Task: estimate the DD-PBE0 on HSE06 geometries result for a Mg substitutional on Ga complexed with a Zn substitutional on Ga in alpha-GaN (charge -1, spin 1/2, about C1 symmetry, nucleus: Ga with 4 N at 1.92 to 1.96 Å, 3.64 Å from the atom with the most spin).
Answer: e²qQ/h for ⁶⁹Ga -7.64 MHz and local spin population from Voronoi analysis -0.002 electrons